DFT results

PBEsol+D3 gives a sheet of ordered In₀.₅Ga₀.₅S₀.₅Se₀.₅ (180°-twisted bilayer, Se-on-S stacking) a bilayer binding energy of 0.190 J m⁻².
PBEsol gives orthorhombic ordered Cs₀.₅Rb₀.₅CaYTe₃ [Amm2] (1/1 SL) a calculated band-gap energy of 1.39 eV.
PBE+rVV10L gives trigonal NbS₃Se₂Ta₂Te₃W [P3m1] (1/1 SL) a calculated band-gap energy of 0.00 eV.
HSE06@PBE gives orthorhombic Se₂Si [Ibam] a calculated band-gap energy of 2.34 eV. When Se2Si (phase not stated) is measured, the band gap is 2.4 eV.
PBE predicts that orthorhombic HfO₄Si [Cmmm] has an average electron effective mass of 0.51 m₀.
HSE06@PBE predicts that tetragonal ordered AlSb₀.₅As₀.₅ [P-4m2] (1/1 SL) has a calculated band-gap energy of 1.28 eV.
PBE+D3(BJ) gives a sheet of MoS₂ an E_f of -0.93 eV/atom.
PBE+D3(BJ) predicts that a sheet of SSb₂SeTe (180°-twisted bilayer, Te-on-Sb stacking) (remark: doubtful) has a conduction band minimum below the vacuum level of 5.50 eV.